Computed values

PBE (216 sites) and PyCCE gives the NV⁻ center in diamond with Si at the back site (1.1% ¹³C, 4.7% ²⁹Si) a contact coupling a of ¹³C at C1 of 130 MHz, a nuclear memories per centre of 0.416 and a Ramsey time T2* of 1.48 µs.